Compound & Space group & Case & Theory & Remark & Surface energy per unit area [J m⁻²] \\
\hline
orthorhombic Li$_2$BaAu$_3$ (010) surface & #63 & - & r2SCAN+rVV10 & - & 0.75 \\
Fe2Co5Be & Pbam & (041) surface & DFT-r2SCAN & - & 2.33 \\
CuAu-ordered CuInTe2 & P-4m2 & (112) surface & DFT-r2SCAN & - & 0.35 \\
Ta5W4 & I4/mmm & (112) surface & DFT-r2SCAN & - & 3.14 \\
orthorhombic TaBe (041) surface & #63 & - & DFT-r2SCAN & - & 3.16 \\
tetragonal Hg$_4$CdSe$_5$ (001) surface & #119 & - & DFT-r2SCAN & - & 0.15 \\
tetragonal Ca$_2$PdAg (101) surface & #123 & - & DFT-r2SCAN & perhaps lowered by a distortion & 0.79 \\
orthorhombic MgFeIr (211) surface & #74 & - & DFT-r2SCAN & - & 1.75 \\
rhombohedral Sc$_3$MoO$_6$ (10-11) surface & #148 & - & DFT-r2SCAN & may be polar & 1.61 \\
rhombohedral Sc$_3$TiO$_6$ (14-50) surface & #148 & - & r2SCAN+rVV10 & may be polar & 1.70 \\
hexagonal Sc$_2$GaTe (10-10) surface & #194 & - & DFT (LDA) & - & 0.56 \\
cubic Hf$_6$Rh$_7$Ga$_{16}$ (100) surface & #225 & - & DFT-r2SCAN & - & 1.65 \\
Li2FeAlO4 & C2221 & (332) surface & r2SCAN+U & may be polar & 1.44 \\
monoclinic Ca$_5$MgO$_6$ (131) surface & #12 & - & r2SCAN+rVV10 & - & 0.93 \\
monoclinic Cu$_4$Al$_4$(SO$_4$)$_7$(SeO$_4$) & #8 & (100)-oriented surface & DFT-r2SCAN & - & 0.40 \\
tetragonal HfZr$_5$Si$_4$ (120) surface & #83 & - & DFT-r2SCAN & - & 2.24 \\